Computed values

At the LAK + Landauer transport level, the (10-16)[1-210] STGB in hcp Hf (remark: the same calculation in r2SCAN missed its lab check) shows an ASR (area-specific resistance) of 3.14 fΩ m², a mean probability of electron backscattering at the interface of 63.3 % and an areal Landauer conductance of 0.2013 ×10¹⁵ S/m².
According to PBEsol + Landauer transport, the N-terminated NaCl-type TaN(111)/fcc Al(111) heterostructure (stacking from bottom to top, 13:16 coincidence cell, strain ≤ 0.4%, close-packed rows rotated by 14° from one crystal to the next) (remark: the same calculation in r2SCAN missed its lab check on sharp joins of pure metals; an idealized interface; a layer is distorted or partly rebuilt) has an ASR (area-specific resistance) of 4.09 fΩ m² and an areal Landauer conductance of 0.2115 ×10¹⁵ S/m².